compound, case, method, remark, result
the gas-phase reaction Ti(C5Me5)Et3 → Ti(C5Me5)HEt2 + C2H4, -, r2SCAN-D4//PBE0-D3(BJ), not checked against measurements, enthalpy of activation at 298 K (one step) 138.3 kJ mol⁻¹
gas-phase reaction Zr(NEtMe)(OMe)3 → Zr(NHMe)(OMe)3 + C2H4, -, ωB97M(2)//PBE0-D3(BJ), not checked against measurements, enthalpy of activation at 298 K (one step) 279.5 kJ mol⁻¹
the gas-phase reaction Ru(EtCp)Me(CO)2 + NH3 → Ru(EtCp)(NH2)(CO)2 + CH4, -, CCSD(T)//PBE0-D3(BJ), not checked against measurements; the barrier from the reactants' complex may be much higher, "ΔH‡ (298 K), one step, relative to separated reactants 242.7 kJ mol⁻¹"
the gas-phase reaction HfEtCl3 → HfHCl3 + C2H4, -, CCSD(T)//PBE0-D3(BJ), not checked against measurements; the saddle lies below the separated products, enthalpy of activation at 298 K (one step) 129.8 kJ mol⁻¹
reaction of BCl3 with (CH3)2NNH2 to form BCl2NHN(CH3)2 and HCl in the gas phase, -, PW6B95-D3(BJ)//ωB97X-D3(BJ), the same calculation in ωB97M-V missed its lab check on activation energies, 298 K activation enthalpy for the singlet channel measured from the separated-reactant asymptote 14.2 kJ mol⁻¹
the gas-phase abstraction Co(tmeda)Cl2 + CH3 → Co(tmeda)Cl + CH3Cl, tmeda: tetramethylethylenediamine, PW6B95-D3(BJ)//ωB97X-D3(BJ), the same calculation in ωB97M-V missed its lab check on activation energies, "ΔH‡ (298 K, triplet path, vs. separated reactants) 80.7 kJ mol⁻¹"
ligand-exchange pathway from AlH(CH3)2 + SiH2Cl2 to AlH(CH3)Cl + SiH2ClCH3 in the gas phase, -, PBE0-D3(BJ)//ωB97X-D3(BJ), not checked against measurements, 298 K activation enthalpy for the singlet channel measured from the separated-reactant asymptote 51.1 kJ mol⁻¹
gas-phase reaction BH2(OtBu) → BH2(OH) + Me2C=CH2, -, ωB97M-V//PBE0-D3(BJ), not checked against measurements, "enthalpy of activation at 298 K (one step) 231.0 kJ mol⁻¹; ΔG‡ (298 K, 1 bar), one step 225 kJ mol⁻¹; ΔG‡ (500 K, 1 bar), one step 221 kJ mol⁻¹; ΔG‡ (700 K, 1 bar), one step 218 kJ mol⁻¹"
the gas-phase oxidative addition Ir(acac) + NH3 → IrH(acac)(NH2), acac: acetylacetonate, CCSD(T)//ωB97X-D3(BJ), "the same calculation in ωB97M-V missed its lab check on activation energies; its basis overbinds saddles with such heavy atoms, so the barrier is probably too low", 298 K activation enthalpy for the singlet channel measured from the separated-reactant asymptote -75.8 kJ mol⁻¹
gas-phase reaction Sc(MeCp)3 + H2O → Sc(MeCp)2(OH) + MeCpH, -, ωB97M(2)//PBE0-D3(BJ), not checked against measurements; the reactants first form a complex; the barrier from the reactants' complex may be much higher, "ΔH‡ (298 K), one step, relative to separated reactants -15.2 kJ mol⁻¹"
gas-phase reaction Mo(NtBu)2H(NMe2) → Mo(NtBu)2 + HNMe2, -, PBE0-D3(BJ), not checked against measurements; the saddle lies below the separated products; the products need a change of spin, "enthalpy of activation at 298 K (one step) 181.3 kJ mol⁻¹; ΔS‡ (298 K, 1 bar), one step 6 J/(mol K)"
reaction of MoO2F2 with CH3OH to form MoO2(CH3O)F and HF in the gas phase, -, PBE0-D3(BJ)//ωB97X-D3(BJ), the same calculation in ωB97M-V missed its lab check on activation energies, 298 K activation enthalpy for the singlet channel measured from the separated-reactant asymptote 4.7 kJ mol⁻¹